First-principles data

DFT-LDA gives Zr₆TiTe₂ [P-62m] a calculated density of 7.533 g/cm³, a ⟨dNN⟩ of 2.817 Å, an a-axis length of 7.675 Å, a cell length c of 3.675 Å and a ⟨d⟩ from the Ti site to its 6 NNs of 2.644 Å.
DFT-LDA gives Al₈Te₃Se₂S₃ [P4mm] (fixed In₈Te₃Se₂S₃ cell) (remark: doubtful) a near-Fermi-level density of states (DOS, window half-width ≈ 0.4 eV) of 0.304 states/eV per atom.
MACE-MPA-0 (machine-learned potential) gives Pb₂FeH₆ [Fm-3m] a V/N of 11 Å3/atom.
PBE+D3(BJ) gives Sb₄SSe₂Te₃ [Cm] an a-axis length of 19.39 Å, a cell length b of 4.122 Å, a cell length c of 7.142 Å, a calculated density of 6.215 g/cm³, a ⟨dNN⟩ of 2.901 Å and a ∠(a, c) of the conventional cell of 97.22 °.